polar orthorhombic (Pca21) HfO2 with Si on 6.25% of the cation sites and uncompensated vacancies on 3.12% of the O sites, stress-free, one quasi-random Hf30Si2O62 cell by r2SCAN+rVV10 → Q_Bader(Si), mean 3.31 e, Q_Bader(Hf), mean 2.64 e, Q_Bader(O), mean -1.39 e
m-HfO2 (P21/c) with Si on 6.25% of cation sites, layered dopant ordering in contiguous cation planes normal to the polar-phase c axis, fully relaxed Hf30Si2O64 supercell by r2SCAN+rVV10 → Q_Bader(Si), mean 3.29 e, Q_Bader(Hf), mean 2.72 e, Q_Bader(O), mean -1.38 e
tetragonal (P42/nmc) ZrO2 with Si on 6.25% of the cation sites, clamped to the polar phase's (001) plane at -2% biaxial strain, in its own lowest orientation, one quasi-random Zr30Si2O64 cell by r2SCAN+rVV10 → Q_Bader(Si), mean 3.31 e, Q_Bader(Zr), mean 2.69 e, Q_Bader(O), mean -1.37 e
polar orthorhombic (Pca21) HfO2 with Si on 9.38% of the cation sites, zero external stress, random alloy modelled by one Hf29Si3O64 SQS by r2SCAN+rVV10 (remark: the polar phase is strongly distorted) → Q_Bader(Si), mean 3.31 e, Q_Bader(Hf), mean 2.73 e, Q_Bader(O), mean -1.39 e
Si-doped antipolar orthorhombic Pbca Hf0.5Zr0.5O2 with 6.25% of the cation sites occupied by Si, epitaxially strained to the (001) plane of the polar phase at +2% biaxial strain, in its own lowest-energy orientation, single Hf15Zr15Si2O64 SQS by r2SCAN+rVV10 → Q_Bader(Si), mean 3.27 e, Q_Bader(Hf), mean 2.73 e, Q_Bader(Zr), mean 2.69 e, Q_Bader(O), mean -1.37 e
monoclinic P21/c ZrO2 co-doped with Si (6.25%) and Ce (6.25%) on the cation sublattice, zero external stress, random alloy modelled by one Zr28Si2Ce2O64 SQS by r2SCAN+rVV10 (remark: the monoclinic phase is strongly distorted) → Q_Bader(Si), mean 3.29 e, Q_Bader(Zr), mean 2.68 e, Q_Bader(Ce), mean 2.42 e, Q_Bader(O), mean -1.35 e
silicon-doped tetragonal ZrO2 (P42/nmc) at 12.5% cation substitution, dopants stacked in consecutive adjacent cation planes normal to the polar structure's b axis, fully relaxed Zr28Si4O64 supercell by r2SCAN+rVV10 → Q_Bader(Si), mean 3.31 e, Q_Bader(Zr), mean 2.71 e, Q_Bader(O), mean -1.39 e
Si-doped antipolar orthorhombic Pbca HfO2 with 18.8% of the cation sites occupied by Si, zero external stress, random alloy modelled by one Hf26Si6O64 SQS by r2SCAN+rVV10 → Q_Bader(Si), mean 3.30 e, Q_Bader(Hf), mean 2.73 e, Q_Bader(O), mean -1.42 e
polar orthorhombic (Pca2_1) HfO2, Si on 6.25% of cation sites, uncompensated O vacancies on 1.56% of O sites, zero external stress, random alloy modelled by one Hf30Si2O63 SQS by r2SCAN+rVV10 → Q_Bader(Si), mean 3.30 e, Q_Bader(Hf), mean 2.69 e, Q_Bader(O), mean -1.38 e
polar orthorhombic (Pca2_1) HfO2, Si on 3.12% of cation sites, uncompensated O vacancies on 3.12% of O sites, zero external stress, random alloy modelled by one Hf31SiO62 SQS by r2SCAN+rVV10 → Q_Bader(Si), mean 3.30 e, Q_Bader(Hf), mean 2.65 e, Q_Bader(O), mean -1.38 e
tetragonal (P42/nmc) ZrO2 with Si on 6.25% of the cation sites and Sn on 6.25% of the cation sites, stress-free, one quasi-random Zr28Si2Sn2O64 cell by r2SCAN+rVV10 (remark: the tetragonal cell is distorted, and is tetragonal only on average) → Q_Bader(Si), mean 3.31 e, Q_Bader(Zr), mean 2.70 e, Q_Bader(Sn), mean 2.61 e, Q_Bader(O), mean -1.36 e
m-HfO2 (P21/c) with 12.5 cat.% Si filling consecutive cation layers one by one along the polar phase's a axis, fully relaxed Hf28Si4O64 supercell by r2SCAN+rVV10 → Q_Bader(Si), mean 3.30 e, Q_Bader(Hf), mean 2.72 e, Q_Bader(O), mean -1.40 e
Si-doped t-ZrO2 (P42/nmc, 6.25% Si on cation sites), zero external stress, random alloy modelled by one Zr30Si2O64 SQS by r2SCAN+rVV10 → Q_Bader(Si), mean 3.30 e, Q_Bader(Zr), mean 2.70 e, Q_Bader(O), mean -1.37 e
Si-substituted ZrO2 (monoclinic, P21/c) with a Si cation fraction of 18.8%, zero external stress, random alloy modelled by one Zr26Si6O64 SQS by r2SCAN+rVV10 (remark: the monoclinic phase is strongly distorted; a more distorted form of the stress-free monoclinic phase is lower) → Q_Bader(Si), mean 3.30 e, Q_Bader(Zr), mean 2.68 e, Q_Bader(O), mean -1.40 e
polar orthorhombic (Pca2_1) Hf0.5Zr0.5O2, Si on 6.25% of cation sites, uncompensated O vacancies on 1.56% of O sites, zero external stress, random alloy modelled by one Hf15Zr15Si2O63 SQS by r2SCAN+rVV10 → Q_Bader(Si), mean 2.68 e, Q_Bader(Hf), mean 2.73 e, Q_Bader(Zr), mean 2.67 e, Q_Bader(O), mean -1.37 e